compound, space group, case, theory, remark, result, lab value
Ba2YCu3O8, No. 123, -, LAK, -, calculated energy gap 0.00 eV, -
In3NAsSb, No. 156, under biaxial strain of +1.6% in the (0001) plane, PET-MAD-S 1.6 (machine-learned potential), -, ΔE vs. the undeformed cell 3.814 meV per atom; average in-plane stress (σxx + σyy)/2 (tensile > 0) 1.488 GPa, -
FeNbO4, Cmmm, no spin, LAK, doubtful: it includes the strain energy of another functional's geometry, energy relative to the ferromagnetically initialized state 2001 meV per Fe atom, -
Cs2LiGaI6, No. 123, -, MACE-MPA-0 (machine-learned potential), without LO-TO splitting, highest optical phonon frequency at Γ 166 cm^-1, -
ScCl3, No. 148, in the FeCl3 lattice, rVV10, -, average nearest-neighbor distance ⟨dNN⟩ 2.477 Å; average Sc-site bond length (6 nearest neighbors) 2.478 Å, -
LiAg2Al, No. 123, +1.5% biaxial (001) strain at constant perpendicular cell length, PBE, -, average nearest-neighbor distance ⟨dNN⟩ 2.778 Å; min. Li–1NN distance 2.776 Å; longest Li–X distance (X = first-shell neighbor) 2.776 Å, -
Cd3ZnS3Se, No. 6, +0.75% axial strain in the [010] direction, r2SCAN, -, cell parameter a 6.709 Å; b-axis lattice constant 4.150 Å; lattice parameter c 7.119 Å; density 4.840 g/cc; average nearest-neighbor distance ⟨dNN⟩ 2.457 Å; min. Cd–1NN distance 2.535 Å, -
MgZn5S6, No. 156, -, LDA, -, density 3.918 g/cc; average nearest-neighbor distance ⟨dNN⟩ 2.307 Å; cell parameter a 3.776 Å; lattice parameter c 18.66 Å; average S-site bond length (4 nearest neighbors) 2.319 Å, -
chalcopyrite MgSiN2, I-42d, +3% uniaxial strain along [110], PET-OMAD-S+D3(BJ) (machine-learned potential), -, min. optical phonon freq. at Γ (imag. as negative) 269.6 cm^-1, -
Zn2TeS, P-4m2, -, LDA, -, calculated energy gap 0.69 eV, ZnS0.5Te0.5 (alloy): band gap = 2.36 eV
Co3Mn2S2, No. 166, -4.5% biaxial (0001) strain at constant perpendicular cell length, PET-OMat-S (machine-learned potential), -, ΔE vs. the undeformed cell 36.09 meV per atom; average in-plane stress (σxx + σyy)/2 (tensile > 0) -10.68 GPa, -
MgCuPI, P4/mmm, -, PET-OMat-S (machine-learned potential), -, volume 20.8 A^3/atom, -